Simulation summary

According to r²SCAN, NaLi2SbCl6 [R3] has a DOS effective mass md* of the conduction band of 1.4 m₀, a 300 K effective density of conduction-band states NC of 4.1e+19 cm⁻³, an energy of the next conduction band above the lowest one of 0.37 eV, a mh* of 6.3 m₀, a density of states effective mass of holes of 18 m₀ and a VB effective density of states at 300 K of 1.9e+21 cm⁻³.

At the r2SCAN+rVV10 level, ordered CaBr0.5Cl1.5 [R-3m] shows a DOS effective mass md* of the conduction band of 0.82 m₀, a 300 K effective density of conduction-band states NC of 1.9e+19 cm⁻³, an energy of the next conduction band above the lowest one of 0.15 eV, a mh* of 1.4 m₀, a density of states effective mass of holes of 1.6 m₀ and a VB effective density of states at 300 K of 5e+19 cm⁻³.